BEEF-vdW predicts that HfTa2C (space group Cmmm) (Cmmm ordered phase, 44% dissimilar pairs) has an average DOS within approximately ±0.4 eV of the Fermi level of 0.514 states/eV per atom.
BEEF-vdW predicts that ZrRuCo4 (space group F-43m) ((001) plane strained biaxially by -2%) has a total magnetic moment per atom of 1.06 μB per atom.
rMGGAC predicts that NbRuIrCu (space group Pmmm) has an average DOS within approximately ±0.2 eV of the Fermi level of 0.894 states/eV per atom and an average v_F of 2.847 10⁵ m/s.
r2SCAN meta-GGA gives PdNi7 (space group P-6m2) a formation enthalpy of 0.08 eV atom⁻¹.